Simulation summary

At the rSCAN level, ThTl2F6 (thorium thallium fluoride) (P-62m) (remark: doubtful: it includes the strain energy of another functional's geometry) shows a ΔEf of -3.4 eV/atom.
At the LAK level, Cu2ZnSnSe2S2 (Pmn21) (remark: doubtful: it includes the strain energy of another functional's geometry) shows a ΔEf of -0.6 eV/atom.
According to HSE, Ir4Ga3Si (P4/mmm) has a ΔEf of -0.6 eV/atom.
At the r²SCAN level, Sr2SbI (R-3m) shows a ΔEf of -1.6 eV/atom.
At the r²SCAN level, Sc3HfNb2P6 (scandium hafnium niobium phosphide) (C2/m) shows a ΔEf of -1.4 eV/atom.
According to TM, ScNiCu (Imma) (remark: doubtful: it includes the strain energy of another functional's geometry) has a ΔEf of -0.3 eV/atom.
At the SCAN+rVV10 level, Au3Rb2KCs3Cl3 (Cm) shows a ΔEf of -1.3 eV/atom.
According to r2SCAN+D3(BJ), RbK4AuBi2 intermetallic (R-3m) (remark: doubtful: it includes the strain energy of another functional's geometry) has a ΔEf of -0.5 eV/atom.
According to r²SCAN, Nb2CSi (Imm2) has a ΔEf of -0.3 eV/atom.
According to HSE, Ba8PdPtP2 (barium palladium platinum phosphide) (C2/m) has a ΔEf of -0.8 eV/atom.
According to r²SCAN, CdIn2PbO6 (cadmium indium lead oxide) (R-3) has a ΔEf of -1.4 eV/atom.
At the r²SCAN level, InScY4Sb6 (Cm) shows a ΔEf of -0.9 eV/atom.
At the HSE level, CsSnH (cesium tin hydride) (P2_1/m) shows a ΔEf of -0.2 eV/atom.
According to DFT-LDA, K3RbCl4 (Cmmm) (remark: doubtful: it includes the strain energy of another functional's geometry) has a ΔEf of -2.1 eV/atom.
According to vdW-DF3-opt1, Ta4Al2CN (P-3m1) (remark: doubtful: it includes the strain energy of another functional's geometry) has a ΔEf of -0.7 eV/atom.
According to PET-MAD-S 1.6+D3(BJ) (machine-learned potential), In2SrS2Se2 (Cccm) has a ΔEf of -1.3 eV/atom.
According to rSCAN, PbZn3S2Se2 (Pm) (remark: doubtful: it includes the strain energy of another functional's geometry) has a ΔEf of -0.7 eV/atom.
According to optB88-vdW, CuCdSr4P2As2 (Pm) (remark: doubtful: it includes the strain energy of another functional's geometry) has a ΔEf of -0.9 eV/atom.
According to r2SCAN+SOC, BaZn2GaSn (I4mm) has a ΔEf of -0.4 eV/atom.
At the PBEsol+D3(BJ)-ATM level, Heusler SnPd2Hf shows a ΔEf of -0.8 eV/atom.
At the optB88-vdW level, Sc5Ga3N8 (P4mm) (remark: doubtful: it includes the strain energy of another functional's geometry) shows a ΔEf of -1.4 eV/atom.
According to HSE, Mg2Ca2AsS2Cl (Imm2) has a ΔEf of -1.6 eV/atom.
At the LAK level, Ba2ZnIn (P4/mmm) shows a ΔEf of -0.4 eV/atom.
According to HSE, Hf3MoC4 (hafnium molybdenum carbide) (Pm-3m) (remark: doubtful: it includes the strain energy of another functional's geometry) has a ΔEf of -0.8 eV/atom.
At the HSE level, TaNbCu3In3 intermetallic (P4mm) shows a ΔEf of 0.2 eV/atom.
At the r2SCAN+rVV10 level, MgScRu intermetallic (P-62m) (remark: doubtful: it includes the strain energy of another functional's geometry) shows a ΔEf of -0.2 eV/atom.
According to DFT-LDA, AgScZr2 intermetallic (P4mm) has a ΔEf of -0.2 eV/atom.
According to DFT-LDA, Ge2C3 (R3m) has a ΔEf of 0.7 eV/atom.
According to optB88-vdW, Al4Zn2La2SiGe (Amm2) has a ΔEf of -0.5 eV/atom.
At the HSE level, ZrMoSi2 (zirconium molybdenum silicide) (Pmc2_1) shows a ΔEf of -0.5 eV/atom.
According to r²SCAN, Al2MgSe2S2 (P2) has a ΔEf of -1.3 eV/atom.
According to vdW-DF3-opt2, SbSI (C2/m) has a ΔEf of -0.5 eV/atom. Experiment gives SbSI (phase not stated) a formation enthalpy of -25.4 kcal/mol (vapour pressure measurement).